TiB3N4 (No. 6); HSE06 hybrid DFT (remark: without LO-TO splitting); highest Γ-point phonon frequency 1249 1/cm
NbWMo2Si8 (No. 47); r2SCAN meta-GGA; enthalpy of formation -0.42 eV atom⁻¹
Cu2VTe3S (No. 8); PBEsol+DMFT; maximum dynamically screened moment of a d shell in the paramagnetic state 0.104 μB; maximum equal-time d-shell moment 1.836 μB; quasiparticle mass enhancement 1/Z 1.042
GaB3PAs3 (No. 8); GFN1-xTB (tight binding); B0 118 GPa